Calculated properties

Task: estimate the PET-OMat-S (machine-learned potential) result for CaIr₂SiGe in I4mm, #107 ((100) plane strained biaxially by -1%).
Answer: strain energy 2.764 meV atom⁻¹ and average in-plane normal stress (+ tensile, − compressive) -2.550 GPa

Q: What does r²SCAN+rVV10 give for GeSb₂Te₄ in R3m, #160 ((0001) plane strained biaxially by +2%)?
A: The strain energy is 6.189 meV atom⁻¹ and the average in-plane normal stress (+ tensile, − compressive) is 1.530 GPa.

Q: What does r²SCAN+D4 give for ordered Hg₀.₇₅Zn₀.₂₅Se₀.₂₅Te₀.₇₅ in Pmm2, #25 ((001) plane strained biaxially by +1.6%)?
A: The strain energy is 2.071 meV atom⁻¹ and the average in-plane normal stress (+ tensile, − compressive) is 0.617 GPa.

Q: What does DFT-PBEsol give for lead tin sulfide (Pb₂SnS₃) in Immm, #71 ((010) plane strained biaxially by +0.5%)?
A: The strain energy is 0.619 meV atom⁻¹ and the average in-plane normal stress (+ tensile, − compressive) is 0.784 GPa.

Q: What does DFT-r2SCAN give for AlB₂N₂P in I4̄m2, #119 (+3% strain applied along the [001] axis)?
A: The strain energy is 8.981 meV atom⁻¹ and the applied uniaxial stress (σ > 0 for tension) is 10.66 GPa.

Q: What does PET-MAD-S 1.6 (machine-learned potential) give for Ag4Al3 in Immm (-1% biaxial strain in the (001) plane)?
A: The strain energy is 1.105 meV atom⁻¹ and the average in-plane normal stress (+ tensile, − compressive) is -1.034 GPa.

Q: What does DFT-r2SCAN give for magnesium bismuth oxide (MgBi₄O₈) in P1̄, #2 ((001) plane strained biaxially by -2%)?
A: The strain energy is 6.819 meV atom⁻¹ and the average in-plane normal stress (+ tensile, − compressive) is -3.684 GPa.

Q: What does DFT-r2SCAN give for Ag₃PS₄ in P4̄3m, #215 ((111) plane strained biaxially by +0.5%)?
A: The strain energy is 0.235 meV atom⁻¹ and the average in-plane normal stress (+ tensile, − compressive) is 0.347 GPa.

Task: estimate the GFN1-xTB (tight binding) result for GaAl₂PAs₂ in I4̄m2, #119 (-2% strain applied along the [001] axis).
Answer: strain energy 1.494 meV atom⁻¹ and applied uniaxial stress (σ > 0 for tension) -1.061 GPa

Task: estimate the DFT-r2SCAN result for AlIn₃N₂PAs in P1, #1 (-3% strain applied along the [001] axis).
Answer: strain energy 6.604 meV atom⁻¹ and applied uniaxial stress (σ > 0 for tension) -3.597 GPa

Q: What does r²SCAN+D3(BJ) give for cesium rubidium magnesium bromide (CsRb₂MgBr₅) in Immm, #71 ((100) plane strained biaxially by +0.75%)?
A: The strain energy is 0.514 meV atom⁻¹ and the average in-plane normal stress (+ tensile, − compressive) is 0.294 GPa.

Task: estimate the GFN1-xTB (tight binding) result for ordered BeTe₀.₇₅Se₀.₂₅ in Amm2, #38 ((010) plane strained biaxially by +1%).
Answer: strain energy 2.119 meV atom⁻¹ and average in-plane normal stress (+ tensile, − compressive) 1.560 GPa

Task: estimate the MACE-MPA-0 (machine-learned potential) result for intermetallic Ti₂WNi in Fm3̄m, #225 (+0.5% strain applied along the [001] axis).
Answer: strain energy 0.191 meV atom⁻¹ and applied uniaxial stress (σ > 0 for tension) 0.832 GPa

Task: estimate the DFT-PBEsol result for potassium thallium iodide (KTlI₂) in R3m, #160 (+1.5% strain applied along the [112̄0] axis).
Answer: strain energy 0.283 meV atom⁻¹ and applied uniaxial stress (σ > 0 for tension) 0.142 GPa

Q: What does GFN1-xTB (tight binding) give for ordered In₀.₅Al₀.₅P₀.₇₅As₀.₂₅ in P4̄m2, #115 (+1.5% strain applied along the [110] axis)?
A: The strain energy is 0.880 meV atom⁻¹ and the applied uniaxial stress (σ > 0 for tension) is 0.812 GPa.

Task: estimate the DFT-PBEsol result for cubic BN (+0.75% [110]/[001] shear strain).
Answer: strain energy 0.471 meV atom⁻¹ and tangential stress 3.422 GPa